CuInSe₂(101)/AgGaSe₂(101) heterostructure by r2SCAN+rVV10 with dielectric-dependent hybrid r2SCAN band edges (remark: not checked against measurements) => valence offset (film less substrate) 0.47 eV, conduction offset (film less substrate) -0.36 eV
TaRuSb(110)/Cu₂O(110) heterostructure by r2SCAN+rVV10 with HSE06 band edges => valence offset (film less substrate) 1.17 eV, conduction offset (film less substrate) 0.47 eV
hexagonal CdSe(10-10)/Te₂SO₇(010) heterostructure by r2SCAN+rVV10 with HSE06 band edges => valence offset (film less substrate) 3.12 eV, conduction offset (film less substrate) -0.25 eV
MgF₂(100)/Ag₂SO₄(111) heterostructure by r2SCAN+rVV10 with HSE06 band edges => valence offset (film less substrate) -4.17 eV, conduction offset (film less substrate) 2.30 eV
SrO(100)/MgIn₂S₄(100) heterostructure by r2SCAN+rVV10 with HSE06 band edges => valence offset (film less substrate) -0.27 eV, conduction offset (film less substrate) 1.78 eV
I-42d AgInSe2(110) on P-4m2 InGaAs2(100) [zincblende (110)] by r2SCAN+rVV10 with HSE06 band edges (remark: not checked against measurements) => valence offset (film less substrate) -0.59 eV, conduction offset (film less substrate) -0.27 eV
F-43m AlAs(110) on I-42d ZnSnAs2(110), fit 4 by r2SCAN+rVV10 with HSE06 band edges (remark: this method missed its lab check) => valence offset (film less substrate) -0.76 eV, conduction offset (film less substrate) 0.58 eV
TeO₃(10-11)/AlN(10-10) heterostructure by r2SCAN+rVV10 with HSE06 band edges => valence offset (film less substrate) -1.79 eV, conduction offset (film less substrate) -4.28 eV
CuGaS₂(110)/MnS(100) heterostructure by r2SCAN+rVV10 with HSE06 band edges => valence offset (film less substrate) 0.39 eV, conduction offset (film less substrate) -0.25 eV
BaTe₃(001)/monoclinic Al₂O₃(100) heterostructure by r2SCAN+rVV10 with HSE06 band edges => valence offset (film less substrate) 1.44 eV, conduction offset (film less substrate) -3.82 eV
SiGe(110)/ScAl₃N₄(010) [wurtzite (11-20)] heterostructure by r2SCAN+rVV10 with HSE06 band edges => valence offset (film less substrate) 2.78 eV, conduction offset (film less substrate) -1.25 eV
ZnTe(110)/ilmenite-type CaSnO₃(01-12) heterostructure by r2SCAN+rVV10 with HSE06 band edges => valence offset (film less substrate) 2.87 eV, conduction offset (film less substrate) 0.10 eV